{"formula": "TlBe2BO3F2(10-14) surface", "sg": "#155", "case": "O termination above Be", "xc": "DFT (r2SCAN)", "specific surface energy [J/m2]": 0.50}
{"formula": "Bi2P4O13(001) surface", "sg": "#15", "case": "BiO termination above 2 O", "xc": "DFT (r2SCAN)", "specific surface energy [J/m2]": 0.33}
{"formula": "SnBiSbO6", "sg": "#163", "case": "Sn_Bi defect, in the growth that favours it most", "xc": "r²SCAN with HSE06 band edges", "remark": "further charges may be stable", "defect formation enthalpy with the Fermi energy at midgap [eV]": 1.60}
{"formula": "CoPSe", "sg": "Pbca", "case": "(100) surface, ending in PSe over Co", "xc": "DFT (r2SCAN)", "specific surface energy [J/m2]": 1.21}
{"formula": "cubic Y2O3", "sg": "Ia-3", "case": "F on O's site next to Ge on Y's site", "xc": "DFT (r2SCAN)", "remark": "some electrons of F_O–Ge_Y(-4) may be the host's own; the host may rearrange around F_O–Ge_Y(-4)", "metastable (-3/-4) level relative to the valence band maximum [eV]": 4.66}
{"formula": "Si", "case": "Co migration by the interstitial mechanism, diamond-cubic, charge 0, unpaired electrons: 1", "xc": "DFT (r2SCAN)", "E_m (3D) [eV]": 0.25}
{"formula": "Ca3Fe2O5Cl2", "sg": "I4/mmm", "case": "(105) surface, ending in half a plane of Ca over O, from the bulk band edges", "xc": "hybrid DFT (HSE06)", "E_vac − E_VBM [eV]": 5.34}
{"formula": "SnRhS", "sg": "#14", "case": "H_i defect", "xc": "DD-RSH-CAM", "(+1/0) level relative to the valence band maximum [eV]": 0.28, "(+1/0) level's depth below the conduction band minimum [eV]": 0.03}